Calculations on Ca2Cl2S [R-3m] with PET-OMat-S+D3(BJ) (machine-learned potential) yield a shear modulus (Hill average) of 15.34 GPa, a Young's modulus (Hill average) of 38.62 GPa, an elastic constant C11 of 70.63 GPa, an elastic constant C12 of 18.77 GPa, an elastic constant C13 of 13.48 GPa and an elastic constant C33 of 29.82 GPa.
With rVV10, we obtain for N (nitrogen) [C2/c] (P = 8 GPa) a lattice constant a of 5.323 Å, a lattice constant b of 3.327 Å, a lattice constant c of 6.161 Å, a density of 1.840 g/cm³, a mean distance to the nearest neighbour of 1.102 Å and a shortest distance from N to its first shell of neighbours of 1.102 Å. In the lab, N2 (solid) at ambient pressure shows a density of 1026 kg/m³, or 1.026 g/cm³ (21 K).
Calculations on C15 Cr2Zr with AM05 yield a density of states within about 0.2 eV of the Fermi level of 0.680 states/eV per atom.
Calculations on MoS3TeZr [P3m1] (P = 4 GPa) with LDA yield a net moment of 0.00 μB/atom.
Calculations on CaGaIn5 [P4/mmm] with PBEsol yield a volume of 25.1 Å³/atom.
Calculations on RbIBr2 [R-3m] with PBEsol+D4 yield a static permittivity of 10.9.
With PBEsol, we obtain for MnO3Sr2 [Immm] a density of states within about 0.2 eV of the Fermi level of 0.186 states/eV per atom, a spin polarisation near the Fermi level of -21.94 %, a shear modulus (Hill average) of 65.81 GPa, a Young's modulus (Hill average) of 162.2 GPa, a largest spin moment on one atom of 2.742 μB and a Poisson's ratio (Hill average) of 0.233.
Calculations on AlCu4Mo [Cmmm] with PBEsol (remark: without LO-TO splitting) yield a top optical phonon of 367 cm-1.
Calculations on PtRh [P4/mmm] with PBEsol+DMFT yield a largest lasting moment of a d shell in the paramagnet of 0.205 μB, a largest instantaneous moment of a d shell of 1.308 μB and a mass enhancement of the quasiparticles of 1.163.
With r2SCAN, we obtain for H4La4S2SeTe [C2/m] (under biaxial strain of -0.75% in the (010) plane) a static permittivity of 15.0.
With PBEsol, we obtain for Ba3STe2 [I4/mmm] a static permittivity of 21.6.
With Stillinger-Weber (force field), we obtain for Cd6S3Se2Te [R3m] (remark: without LO-TO splitting) a top optical phonon of 364 cm-1.